Calculated properties

compound	system	method	remark	result
SiI2OCH(CH2N(CH3)2)(CH3)(ad) → dmap(ad) + SiI2(ad) on the Ni/Si termination of NiSi(111)	dmap: 1-dimethylamino-2-propoxide	rev-vdW-DF2	this method missed its lab check	activation energy (Ea) relative to the adsorbed reactant state 0.57 eV
H loss from cyclo[C(CCH3)CCHCHCH]* to the surface, giving cyclo[C(CCH2)CCHCHCH]* + H*, on Al/Ni-terminated NiAl(110)	-	rev-vdW-DF2	this method missed its lab check	activation energy (Ea) relative to the adsorbed reactant state 0.63 eV
the reaction [CH3][N]1[Si]2[N]([CH3])[C]12[CH3]* → cyclo[C(CH3)N(CH3)SiN(CH3)]* on Ru(10-11)	-	rev-vdW-DF2	this method missed its lab check; a bond is so stretched that an adsorbate may be little more than its pieces; the barrier may be far too high, as the path may not begin at the reactant's lowest pose; further bonds break past the saddle	activation energy (Ea) relative to the adsorbed reactant state 0.58 eV
HCOOH* dissociation to CHOH* + O* on CO/Rh(111) with 9.9 CO species/nm²	surface cell area 1.01 nm²	rev-vdW-DF2	this method missed its lab check on clean surfaces' barriers; the barrier may be too high, as the path starts above the reactants' lowest state	activation energy (Ea) relative to the adsorbed reactant state 1.98 eV; ETS − E(separately adsorbed products) 0.89 eV; TS energy vs. gas-phase reactant 1.09 eV
the reaction MoH2Cp2* → MoHCp2* + H* on Si-terminated hexagonal MoSi2(10-11)	-	RPBE//rev-vdW-DF2	-	activation energy (Ea) relative to the adsorbed reactant state 0.30 eV; TS energy vs. gas-phase reactant 0.33 eV
the reaction MoOF* → MoF* + O* on Mo(321)	-	rev-vdW-DF2	this method missed its lab check	activation energy (Ea) relative to the adsorbed reactant state 0.57 eV
elementary step SiHCl* + * → SiH* + Cl* on NiSi2(111) with Si termination	-	optB88-vdW//rev-vdW-DF2	the same calculation in rev-vdW-DF2 missed its lab check	activation energy (Ea) relative to the adsorbed reactant state 0.31 eV
Al(CH3CH(CH2)CH3)2(Cp)* → Al(CH3CH(CH2)CH3)(Cp)* + CH3CH(CH2)CH3* on the Al/Rh-terminated RhAl(110) surface	-	r2SCAN+rVV10//rev-vdW-DF2	the same calculation in rev-vdW-DF2 missed its lab check	activation energy (Ea) relative to the adsorbed reactant state 0.34 eV; TS energy vs. gas-phase reactant -2.61 eV
the reaction SiH2Br* → SiHBr* + H* on Si-terminated NbSi2(10-12)	-	rev-vdW-DF2	this method missed its lab check; further bonds break past the saddle	activation energy (Ea) relative to the adsorbed reactant state 0.04 eV
the reaction Si(CH3)3(N(C(CH3)(NCH(CH3)2))(CH(CH3)2))* → Si(CH3)2(N(C(CH3)(NCH(CH3)2))(CH(CH3)2))* + CH3* on Cu(111)	-	RPBE//rev-vdW-DF2	the surface itself rearranges; the reactant is unbound in this method, so this means little	activation energy (Ea) relative to the adsorbed reactant state 2.82 eV
CH2CHCCH(ad) → CH2CHCC(ad) + H(ad) on β-Mo2N(001) (Mo/N-terminated)	-	r2SCAN+rVV10//rev-vdW-DF2	the same calculation in rev-vdW-DF2 missed its lab check; the program warned about an electronic state	activation energy (Ea) relative to the adsorbed reactant state 0.42 eV; TS energy vs. gas-phase reactant -3.55 eV
elementary step SiCl2F* → SiClF* + Cl* over the silicon-terminated (021) facet of C49-phase TiSi2 (axis convention a < c < b)	-	r2SCAN+rVV10//rev-vdW-DF2	the same calculation in rev-vdW-DF2 missed its lab check; the barrier may be too low, as DFT didn't follow the whole path	activation energy (Ea) relative to the adsorbed reactant state 0.60 eV